Simulation summary

| Formula | System | Functional | Remark | Core-level Si 2p3/2 binding energy (from the vacuum level of the adsorbate-free surface, calibrated to one measured line) [eV] |
|---|---|---|---|---|
| hydroxylated monoclinic ZrO2(-111), with 4.5 bridging OH per nm² | Si atom (bonded to 3 O and C, and to O of the surface) of intact adsorbed Si(nPr)(OMe)3, coverage 0.75 per nm² | PBEsol ΔSCF on r²SCAN+rVV10 geometries | its lab check passed, but had no case like this; a bond of the surface opens | 107.07 |